Simulation summary

Q: What does r²SCAN+rVV10 give for MoSSe (#11) (same cell size and shape as SnSSe)?
A: The mean density of states in a window of roughly ±0.2 eV centred on EF is 0.151 states/eV per atom, the spin polarization around the Fermi energy is 99.37 % and the largest atomic spin magnetic moment is 1.714 μB.

Task: estimate the MACE-MPA-0 (machine-learned potential) result for SrB₂ZrS₃O₃ (#1).
Answer: minimum optical phonon frequency ω_min at the Γ point (imaginary modes negative) 82.40 cm⁻¹

Task: estimate the HSE06 result for AlGa₂N₂P (#44).
Answer: calculated smallest valence-to-conduction band gap at the same k-point 1.182 eV

Q: What does HSEsol give for PdPt5Fe2 (I4/mmm) (remark: not the ground state)?
A: The mean density of states in a window of roughly ±0.2 eV centred on EF is 0.393 states/eV per atom, the spin polarization around the Fermi energy is -21.77 % and the largest atomic spin magnetic moment is 3.819 μB.

Task: estimate the GAM result for Ca4Pt (P2/m).
Answer: mean density of states in a window of roughly ±0.2 eV centred on EF 0.716 states/eV per atom

Q: What does PET-MAD-S 1.6 (machine-learned potential) give for Cu₂GeSe₃ (#157)?
A: The G_VRH is 19.50 GPa, the Hill Young's modulus EH is 52.84 GPa, the relative total energy (Imm2 phase taken as zero) is 73.72 meV/atom, the Poisson's ratio (Voigt–Reuss–Hill average) is 0.355, the polycrystalline P-wave velocity is 3.955 km s⁻¹ and the transverse sound velocity vt of the polycrystalline aggregate is 1.876 km s⁻¹.
Measurements on Cu2GeSe3 (Imm2) find a transverse speed of sound of 2.41 km/s (298 K, ultrasonic). Measurements on Cu2GeSe3 (high-temperature cubic, F-43m) find a longitudinal speed of sound of 4.02 km/s (polycrystal, ultrasonic).

Task: estimate the r²SCAN+D3(BJ)-ATM result for normal spinel Ga₂CuO₄.
Answer: spin polarization around the Fermi energy -97.25 % and largest atomic spin magnetic moment 0.660 μB

Task: estimate the TASK result for Sn₂CuAu₂Co (#71) (remark: not the ground state; doubtful: the run may have ended in a false, metastable or unconverged electronic or spin state).
Answer: total magnetic moment per atom 0.26 μB/atom

Q: What does TM give for PbIrZrLi (#216)?
A: The formation enthalpy is -0.52 eV per atom.

Q: What does LMBJ give for PdBaO₃ (#186)?
A: The calculated smallest valence-to-conduction band gap at the same k-point is 3.038 eV.

Task: estimate the HSE06 result for Zn₂HgCdSe₃Te (#1).
Answer: highest zone-center phonon frequency of the computed cell 205.3 cm⁻¹ and mixing energy relative to Cd₂Zn₂Se₃Te and Hg₂Zn₂Se₃Te in the C2 structure 0.237 meV/atom

Q: What does OFR2 give for Zn₄MgS₃Se₂ (#160) ([11̄00] axis strained uniaxially by +3.6%)?
A: The strain energy is 5.675 meV/atom and the tension-positive uniaxial stress is 2.834 GPa.

Q: What does N12-SX give for VMo (Cmmm) (on the lattice of VAl)?
A: The calculated Eg is 0.00 eV.

Task: estimate the PBEsol result for In₃Zr₆CAs₂ (#8).
Answer: K0 100 GPa

Task: estimate the PBEsol result for CaSr₄O₅ (#87).
Answer: mean atomic volume 16.2 Å³ per atom

Q: What does LAK give for Zn7Al (Fm-3m)?
A: The mean atomic volume is 15.4 Å³ per atom.

Q: What does HSE06 give for TaGe2 (P6222) (at 10 GPa) (remark: without LO-TO splitting)?
A: The highest optical phonon frequency at Γ is 277 cm⁻¹.

Task: estimate the HISS result for NiRh₂MgC (#123) (biaxially strained by -2.4% in the (110) plane, cell otherwise fixed).
Answer: mean density of states in a window of roughly ±0.2 eV centred on EF 0.069 states/eV per atom, strain energy 23.55 meV/atom and mean in-plane stress σ∥ (positive = tensile) -13.91 GPa

Task: estimate the r2SCAN result for Sn₂Pb₃MgS₆ (#156).
Answer: calculated density 6.091 g/cc, nearest-neighbor distance averaged over all atoms 2.873 Å, a-axis lattice constant 4.085 Å, cell parameter along the c axis 20.29 Å and average nearest-neighbor distance at the 6-coordinate S site 2.905 Å

Task: estimate the PET-OMAD-S (machine-learned potential) result for Mg2Zn3S3Te2 (R3m).
Answer: elastic stiffness constant C44 12.63 GPa, Poisson's ratio (Voigt–Reuss–Hill average) 0.348, polycrystalline P-wave velocity 4.341 km s⁻¹, transverse sound velocity vt of the polycrystalline aggregate 2.096 km s⁻¹ and elastic Debye temperature θD 242.9 K

Task: estimate the PBEsol result for InAu₂ (#139).
Answer: a-axis lattice constant 3.645 Å, cell parameter along the c axis 8.472 Å, calculated density 15.01 g/cc and nearest-neighbor distance averaged over all atoms 2.817 Å

Task: estimate the r2SCAN result for KAg2PS4 (I-42m).
Answer: formation enthalpy -0.62 eV per atom

Q: What does PBEsol give for Pt₂MgBaSi (#119)?
A: The mean atomic volume is 20.5 Å³ per atom.

Q: What does HSE06 give for AlBN₂ (#8) (under biaxial strain of +0.5% in the (010) plane)?
A: The calculated Eg is 3.54 eV.